crystal	space group	case	theory	longest distance from In to its first shell of neighbours [Å]	mean transverse strain [%]
In2Ga3AlP6	Cm	-1.5% uniaxial strain along [010]	DFT-PBEsol	2.539	0.363